First-principles data

K2B3N4H in P21/c, monoclinic / r²SCAN / net spin moment: 0.00 μB/atom
Cs5Rb10Cu15SbO4(AsO4)9 in Cm, monoclinic / r²SCAN / net spin moment: 0.00 μB/atom
Cs2NaAcH6 in Fm-3m, cubic / r²SCAN / net spin moment: 0.00 μB/atom
Al15BiSb8As8 in C2, monoclinic / HSEsol / net spin moment: 0.00 μB/atom
Ga15SbAs16 in I-43m, cubic / r²SCAN / net spin moment: 0.00 μB/atom
Ir4CuB3 in I4/mcm / GGA-PBEsol / net spin moment: 0.00 μB/atom
HgCdGeSiP4 in I-4 / r²SCAN / net spin moment: 0.00 μB/atom
B2AsP in P-4m2, tetragonal / HSE / net spin moment: 0.00 μB/atom
Cu2BeSiTe3Se in P1 / r²SCAN / net spin moment: 0.00 μB/atom
Ag15GaRhSn7Se8S16 in P1, triclinic / r²SCAN+rVV10 / net spin moment: 0.00 μB/atom
HfSiTe in P4/ncc, tetragonal / r²SCAN+D4 / net spin moment: 0.00 μB/atom
MgNiIr in Imma, orthorhombic / GGA-PBEsol / net spin moment: 0.00 μB/atom
Dion–Jacobson CsLaTa2O7 / r²SCAN / net spin moment: 0.00 μB/atom
BaNiO2 in Cmcm, orthorhombic / r²SCAN+rVV10 / net spin moment: 0.00 μB/atom
BCN in Cc / HSE / net spin moment: 0.00 μB/atom
Zr3Hg2CN in R3m, rhombohedral / r²SCAN / net spin moment: 0.00 μB/atom
GaGeVO5 in Pnma / r²SCAN / net spin moment: 0.00 μB/atom
NaSc2Mg2B6 in P-6m2 / r²SCAN+rVV10 / net spin moment: 0.00 μB/atom
Zn19Hf11Zr8TaN40 in Cm, monoclinic / r²SCAN / net spin moment: 0.00 μB/atom
Ag2Co2Te5Se in Pmmn / r²SCAN / net spin moment: 0.08 μB/atom
BaCuH in P63/mmc, hexagonal / r²SCAN / net spin moment: 0.00 μB/atom
NbMo2O8 in Cm, monoclinic / r²SCAN+rVV10 / net spin moment: 0.00 μB/atom
In4GaO6(PO4) in P-1, triclinic / r²SCAN / net spin moment: 0.00 μB/atom
Li4WO5 in I4 / r²SCAN / net spin moment: 0.00 μB/atom
Ca5Mn2O8 in Immm, orthorhombic / r²SCAN+U / net spin moment: 0.00 μB/atom
Na2ZrSnTe4 in P2/c, monoclinic / r²SCAN+rVV10 / net spin moment: 0.00 μB/atom
KZr2O2N in R3m, rhombohedral / r²SCAN / net spin moment: 0.00 μB/atom
inverse spinel NiMn2O4 in P4122, tetragonal / r²SCAN+U / net spin moment: 0.86 μB/atom; vs expt.: NiMn2O4 (phase not stated): saturation moment per atom = 0.25 μB (4.2 K, cation distribution parameter y = 0.93)
L-SbOF in Pnma / rev-vdW-DF2 / net spin moment: 0.00 μB/atom
TaNbO5 in C2, monoclinic / r²SCAN / net spin moment: 0.00 μB/atom
Pt27Cu5 in Cmmm, orthorhombic / r²SCAN / net spin moment: 0.00 μB/atom
Y3MoO6 in R-3, rhombohedral / r²SCAN+U / net spin moment: 0.00 μB/atom